Calculated properties

We ran HSE06 on Au1 Ni2 Pd2 [#59] ((2+2) SL) (remark: doubtful: it includes the strain energy of another functional's geometry) and found that its ΔHf is -0.14 eV/atom.